Simulation summary

Q: What does r2SCAN+rVV10 give for one Hf atom on free-standing monolayer 1H-MoS2 with Nb in place of one Mo (where it lands)?
A: The electrons lost by Hf according to Bader charge analysis is 1.17 e, the Hf magnetic moment (Hirshfeld) is 1.87 Bohr magnetons, the M<sub>tot</sub> is 3 Bohr magnetons, the nearest-neighbour Hf–S distance is 2.49 Å and the nearest-neighbour Hf–Nb distance is 3.26 Å.

Q: What does harmonic transition-state theory on r2SCAN+rVV10//rev-vdW-DF2 give for CH<sub>3</sub>CH(CH<sub>2</sub>)NCHCNCCH<sub>2</sub>* → CH<sub>3</sub>CH(CH<sub>2</sub>)NCHCNC* + CH<sub>2</sub>* on Ni-terminated δ-Ni<sub>2</sub>Si(100) (lattice parameters b < a < c) (remark: the same calculation in rev-vdW-DF2 missed its lab check on barriers)?
A: The log10 of the forward rate constant in s⁻¹ at 200 °C is 0.2, the log10 of the forward rate constant in s⁻¹ at 300 °C is 2.4, the log10 of the forward rate constant in s⁻¹ at 400 °C is 4.0 and the common logarithm of the rate constant of the back reaction in s⁻¹ per site, at 300 °C and unit coverages is 5.4.

Task: estimate the HSE06 result for a Si dangling bond (backed by three Si, a model of the Pb1 centre) near the interface of N-containing SiO<sub>2</sub> on Si(001) (0.6 Å into the Si from interface 2) (remark: one site in one model; one charge is only metastable; this method failed its lab check).
Answer: +1/0 trap level above the silicon valence band edge -0.12 eV, distance of the (+1/0) trap level below E<sub>C</sub> of Si 1.24 eV, ε(+1/0) − E<sub>VBM</sub>, a-SiO<sub>2</sub> 3.65 eV and E<sub>C</sub> − E<sub>t</sub> (+1/0, a-SiO<sub>2</sub>) 3.82 eV

Task: estimate the r2SCAN + a Boltzmann size-effect model result for tetragonal Pt<sub>2</sub>CuIn in P4/mmm, no. 123 ((001) top surface, current in that plane and perpendicular to [100], single crystal with fully diffuse surfaces) (remark: not checked against measurements; its bulk resistivity comes from a calculation that missed its lab check).
Answer: electrical resistivity at T = 295 K for a square cross-section interconnect line with 5 nm width 42.0 μΩ-cm, electrical resistivity at T = 295 K for a square cross-section interconnect line with 10 nm width 26.2 μΩ-cm and electrical resistivity at T = 295 K for a square cross-section interconnect line with 20 nm width 17.7 μΩ-cm

Q: What does r2SCAN ΔSCF on r2SCAN+rVV10 geometries give for a surface O atom (bonded to Si, and to Al of the adsorbate; 0.3 Å below the adsorbate-free surface's top heavy atom) beside the adsorbed product of the step O-SiMe3* + Al2Me6 → O-Al2Me5* + SiMe4 (earlier: SiMe3(NMe2) binds at O-H and loses NMe2 as HNMe2) on (101) face of alpha-cristobalite SiO<sub>2</sub> carrying 4.9 hydroxyls per square nanometre as single silanols (coverage 0.61 per nm²) (remark: its lab check passed, but had no case like this; the product may have lower forms)?
A: The oxygen 1s ionisation energy referred to the adsorbate-free surface's vacuum level after calibration against a single measured line is 536.65 eV, the XPS chemical shift of O 1s from the substrate component is -1.32 eV, the initial-state contribution to the O 1s core-level shift relative to the substrate peak is -1.05 eV and the core-hole screening contribution to the O 1s BE shift relative to the substrate signal is -0.27 eV.

Q: What does harmonic transition-state theory on r2SCAN+rVV10//rev-vdW-DF2 give for the reaction SiClF3* → SiClF2* + F* on Si-terminated NiSi2(111) (remark: the same calculation in rev-vdW-DF2 missed its lab check on barriers)?
A: The log10 of the forward rate constant in s⁻¹ at 200 °C is 0.6, the log10 of the forward rate constant in s⁻¹ at 300 °C is 2.5, the log10 of the forward rate constant in s⁻¹ at 400 °C is 3.9, the common logarithm of the rate constant of the back reaction in s⁻¹ per site, at 300 °C and unit coverages is -3.5 and the log10 of the reactive uptake coefficient per gas-surface collision at T = 300 °C is -10.9.

Task: estimate the r2SCAN result for H adsorbed on Al-terminated NiAl(111) (CsCl structure, one adatom per cell) (128 Å² surface cell) (remark: not checked against measurements).
Answer: share of surface-reflected electrons that conserve k∥ 0.92 and R<sub>inter</sub> (fraction of electrons reflected into another band) 0.09

Q: What does RPBE give for clean Si-Co-Si trilayer-terminated CoSi<sub>2</sub>(111) with adsorbed CF (coverage 0.91 per nm², intact) (remark: not checked against measurements; at best metastable, as a reacted form is lower in r2SCAN+rVV10; a bond of the surface opens)?
A: The ΔE<sub>ads</sub> (negative means binding) is -3.72 eV.

Task: estimate the PBEsol + Landauer transport result for Ag segregated to the Σ11 (332)[1-10] symmetric tilt GB in face-centred cubic Cu (substituting for Cu, 3.34 solute atoms per nm²) (remark: the same calculation in r2SCAN missed its lab check on pure metals' clean boundaries; may not be converged).
Answer: additional specific resistance due to the solute 0.013 fΩ m², specific resistance (resistance × area) 0.195 fΩ m², mean electron reflectivity 17.9 % and conductance per area from the Landauer formula 0.9211 ×10¹⁵ S/m²

Q: What does rev-vdW-DF2 give for the band of the Si-Cl stretch of Cl bonded to Si (mixed with the antisymmetric Si-C stretch of C bonded to four Si; skeletal bend at C bonded to four Si; the higher in wavenumber of 2 such; one mode per cell) at the reacting site after the step SiH2Cl2(g) → SiH2Cl* + Cl* (at the two atoms of one dimer (bare Si and bare C)) on otherwise H-covered Si(001)-2×1 (2.4 nm² cell) (remark: not checked against measurements; the product may have lower forms)?
A: The IR intensity per cell with the field normal to the surface is 29 km/mol.

Q: What does ωB97M-V//ωB97X-D3(BJ) give for the gas-phase EI fragmentation pathway Pt(OH)<sub>2</sub> + e⁻ → [Pt(OH)]⁺ + OH + 2e⁻ (remark: not checked against measurements; a ground state's spin is unsure)?
A: The minimum energy thermochemically required for the reaction at 0 K is 12.56 eV.

Task: estimate the r2SCAN result for the recoil ejection of F from the surface of fluorinated monoclinic HfO2(001), with 7.6 bridging F per nm² (kick 25° from the outward normal at a random open azimuth to the F atom, which has 2 F-Hf bonds to the surface and is outermost, 1.06 nm² cell at 0 K).
Answer: mean length of its F-Hf bonds to the surface (before the kick) 2.10 Å, pre-kick Bader charge of the kicked F -0.73 e and average QTAIM charge of the Hf atoms directly bonded to it before the impulse 2.65 e